At the HSE06 level, the (10-10) surface plane of F6InNi [R-3] (5.8 Å thick layer) (remark: doubtful: the cells may be in different spin or electronic states, so their differences needn't come from the stated change) shows a computed electronic band gap of 2.72 eV. According to MEAM (force field), MoPd3 [I4/mmm] has a K_0 of 214 GPa. According to MACE-MPA-0 (machine-learned potential), an As_S center (site 1 of 6) in MoS3TaTe [Pm] (on 1 of 12 sublattice sites) (remark: doubtful: it includes the strain energy of another functional's geometry) has a substitution energy E_sub of 1.32 eV. According to PBEsol, Cl6Rb2Ta [Fm-3m] has a K_0 of 14 GPa. According to PBEsol, Ta2W3 [R-3m] has an E_f of -0.12 eV per atom. At the PBEsol level, a (100) film of CrP2 (about 7 Å thick) shows a lattice constant a of 2.972 Å, a unit-cell parameter b of 7.003 Å, a mean NN distance of 2.296 Å and a height difference Δz between the highest and lowest atoms of 5.316 Å. According to r2SCAN, a Zr_Ta center in AlTa3 [Pm-3n] (on 1 of 24 sublattice sites) has a mean density of states in a window of roughly ±0.4 eV centred on E_F of 1.120 states/eV per atom. According to HSE06, a Bi_Be center in zincblende BeS [F-43m] (on 1 of 16 sublattice sites) has a computed widest DOS gap near the Fermi level E_F of 2.383 eV and a computed occupied-unoccupied gap of 0.000 eV. When undoped BeS (F-43m) is measured, the band gap is 5.5 eV. According to MACE-MPA-0 (machine-learned potential), IrNb2PdSi2 [Pmc2_1] has a VRH shear modulus G of 94.47 GPa, a polycrystalline Young's modulus (Hill) of 248.7 GPa, a Poisson's ratio from the Hill-averaged bulk and shear moduli of 0.316, a polycrystalline P-wave velocity of 5.913 km s⁻¹, a transverse elastic wave velocity in the polycrystal of 3.065 km s⁻¹ and a Debye temperature from elastic wave velocities of 415.3 K. At the rev-vdW-DF2 level, vanadium on the tin site in IrSn2 [Fm-3m] (on 1 of 16 sublattice sites) (remark: doubtful: it includes the strain energy of another functional's geometry) shows a substitution energy E_sub of 0.07 eV. At the HSE12s level, the (11-20) surface plane of InNi2PdSb [P3m1] (4.2 Å thick layer) shows a computed electronic band gap of 0.00 eV. At the TASK level, Pd14AuBi [P4/mmm] shows a mean density of states in a window of roughly ±0.4 eV centred on E_F of 1.262 states/eV per atom. According to optB88-vdW, Au substituting for Cu in ZrCuSi2 [P4/nmm] (1 in 8) has a mean density of states in a window of roughly ±0.4 eV centred on E_F of 0.381 states/eV per atom. At the HISS level, S substituting for Se in PbSe2 [I4/mcm] (1 in 16) shows a computed widest DOS gap near the Fermi level E_F of 0.459 eV and a computed occupied-unoccupied gap of 0.459 eV. At the PBEsol level, a neutral v_Ge center (site 1 of 4) in ordered Si0.5Ge0.5 [R3] (supercell of 48 atoms, under silicon-rich conditions) shows a formation enthalpy of 3.33 eV. According to CHGNet 0.3.0 (machine-learned potential), C4In2P2ScTi7 [P3m1] (pair in the middle configuration) (remark: doubtful: the cell, or its vacuum, may be too small for this result) has an E_int of the pair (< 0 for attraction) of 0.237 eV.